[r2SCAN+D3(BJ)-ATM] WMo2ReSe8 (Pm), 2D form, 1-layer: cleaving energy = 0.32 J m⁻²
[PET-OMat-S+D3(BJ) (machine-learned potential)] ZrBrCl (R3m), sheet, 1 layer: cleaving energy = 0.31 J m⁻²